Simulation summary

With r2SCAN, we obtain for Mg₂TaN₃ (C2/c, #15) a square root of the per-axis mean-square displacement (MSD) of Mg at 298 K of 0.071 Å, a square root of the per-axis mean-square displacement (MSD) of Ta at 298 K of 0.055 Å and a square root of the per-axis mean-square displacement (MSD) of N at 298 K of 0.067 Å.
Calculations on Na₂PdSe₂ (Cmc2₁, #36) with r2SCAN yield a square root of the per-axis mean-square displacement (MSD) of Na at 298 K of 0.156 Å, a square root of the per-axis mean-square displacement (MSD) of Pd at 298 K of 0.102 Å and a square root of the per-axis mean-square displacement (MSD) of Se at 298 K of 0.113 Å.
With r2SCAN, we obtain for Sr(OH)Cl (P63mc) a square root of the per-axis mean-square displacement (MSD) of Sr at 298 K of 0.112 Å, a square root of the per-axis mean-square displacement (MSD) of O at 298 K of 0.117 Å, a square root of the per-axis mean-square displacement (MSD) of H at 298 K of 0.193 Å and a square root of the per-axis mean-square displacement (MSD) of Cl at 298 K of 0.130 Å.
Calculations on CuBC₄N₄ (P4̄3m, #215) with r2SCAN yield a square root of the per-axis mean-square displacement (MSD) of Cu at 298 K of 0.170 Å, a square root of the per-axis mean-square displacement (MSD) of B at 298 K of 0.161 Å, a square root of the per-axis mean-square displacement (MSD) of C at 298 K of 0.173 Å and a square root of the per-axis mean-square displacement (MSD) of N at 298 K of 0.190 Å.